crystal & symmetry & system & method & remark & result & observed \\
\hline
Cu2Al2TeS3 & C2 & (001) surface & DFT-r2SCAN & - & surface energy γ 0.45 J m-2 & - \\
AlGaAg$_{2}$O$_{4}$ & P-3m1, no. 164 & - & DFT-r2SCAN & - & density 6.79 g cm⁻³; ΔE vs. competing phases 9 meV/atom; cohesive energy of the solid 4.72 eV per atom & - \\
Ga$_{4}$GeSb$_{2}$Se & I-42m, no. 121 & - & DFT-r2SCAN & - & magnetic moment 0.00 Bohr magnetons per atom & - \\
NiCoMg(100) surface & Amm2, no. 38 & - & r²SCAN+rVV10 & - & surface energy γ 2.04 J m-2 & - \\
SnCo$_{2}$Pr$_{2}$C & Immm, no. 71 & - & DFT-r2SCAN & - & density 7.40 g cm⁻³; ΔE vs. competing phases 111 meV/atom; N(E$_{F}$) 0.88 per eV per atom & - \\
CoV$_{5}$(131) surface & Cmmm, no. 65 & - & DFT-r2SCAN & - & surface energy γ 2.69 J m-2 & - \\
Sr2Mn2O5 & Pbam & - & PBEsol+DMFT at 600 K & - & magnetic-ion share of the DOS at whichever edge of that gap has the smaller share 62 % & - \\
MnFeAl2 & P4/mmm & - & DFT-r2SCAN & - & density 5.12 g cm⁻³; ΔE vs. competing phases -19 meV/atom; cohesive energy of the solid 4.07 eV per atom; N(E$_{F}$) 0.46 per eV per atom & - \\
BiBO$_{3}$ & P2$_{1}$/c, no. 14 & - & G0W0@r²SCAN (with r²SCAN's spin-orbit coupling added) & - & calculated minimum direct band gap (G0W0+SOC) 4.73 eV; calculated minimum direct gap minus fundamental gap from G0W0 with spin-orbit coupling 0.11 eV & - \\
Ti$_{3}$Mn$_{2}$O$_{8}$ & R-3m, no. 166 & - & DFT-HSE06 & - & formation enthalpy -2.75 eV per atom & - \\
Mn$_{4}$LaSi$_{2}$ & P4$_{2}$/mnm, no. 136 & - & DFT-r2SCAN & - & density 5.66 g cm⁻³; ΔE vs. competing phases 8 meV/atom; cohesive energy of the solid 4.18 eV per atom; N(E$_{F}$) 0.42 per eV per atom & - \\
Ga$_{3}$K$_{2}$ & I4/mmm, no. 139 & - & DFT-HSE06 & - & calculated direct band gap 0.85 eV; calculated electronic band gap E$_{g}$ with SOC included 0.71 eV & - \\
SnMg$_{2}$(11-21) surface & P-62m, no. 189 & - & DFT-r2SCAN & - & surface energy γ 0.61 J m-2 & - \\
Ta3Mn7FeAl & P3m1 & - & DFT-r2SCAN & the magnetic order is undecided & maximum magnetic moment on an individual atom 3.66 μ_B; J$_{s}$ 0.62 T; magnitude of the spin polarization at the Fermi level 14 %; min(E$_{non}$-FM) − E$_{FM}$ -48 meV per magnetic atom & - \\
YSrNaH$_{6}$ & P-6, no. 174 & - & DFT-r2SCAN & - & magnetic moment 0.00 Bohr magnetons per atom & - \\
ZnZr$_{3}$N & Cmcm, no. 63 & - & DFT-r2SCAN & - & formation enthalpy -1.02 eV per atom & - \\
VFeCoGa & F-43m & - & DFT-r2SCAN & - & bulk modulus B 183 GPa & - \\
Ca$_{2}$Ba$_{3}$Si$_{2}$N$_{6}$ & C2/c, no. 15 & - & r²SCAN+rVV10 & - & formation enthalpy -1.29 eV per atom & - \\
ω-Zr & P6/mmm & no spin & DFT-r2SCAN & - & calculated band gap 0.00 eV & Zr (ω, P6/mmm): band gap 0 eV (a metal, no gap) \\
Ni$_{6}$Sc$_{3}$Ge$_{2}$ & Im-3m, no. 229 & - & DFT-r2SCAN & - & shear modulus 75 GPa; Young's modulus of elasticity 191 GPa & - \\
CrZn$_{2}$N$_{3}$ & Cmc2$_{1}$, no. 36 & - & DFT-r2SCAN & - & maximum magnetic moment on an individual atom 0.94 μ_B; J$_{s}$ 0.17 T; magnitude of the spin polarization at the Fermi level 100 %; min(E$_{non}$-FM) − E$_{FM}$ 18 meV per magnetic atom & - \\
GaCo$_{8}$Hf$_{3}$ & R3m, no. 160 & - & DFT-r2SCAN & - & shear modulus 57 GPa; Young's modulus of elasticity 156 GPa & - \\
Ge$_{2}$Mo$_{2}$O$_{7}$ & C2/m, no. 12 & - & r²SCAN+U & - & magnetic moment 0.00 Bohr magnetons per atom & - \\
BaCa2Ti2H14 & I4/mmm & - & the RPA on formation and cohesion (on r²SCAN's orbitals) & - & cohesive energy in the random-phase approximation 2.96 eV per atom & - \\